| formula | space group | system | method | remark | energy difference ΔE with respect to the P-3m1 arrangement having 33% dissimilar-atom pairs [meV per atom] |
|---|---|---|---|---|---|
| trigonal YSr2O3 | No. 164 | 17% unlike-species pairs, P3m1 ordering | SCAN+rVV10 | doubtful: it includes the strain energy of another functional's geometry | 11.69 |
| Ba3OS2 | P-3m1 | P-3m1 order with 17% unlike pairs | LDA | doubtful: it includes the strain energy of another functional's geometry | -0.741 |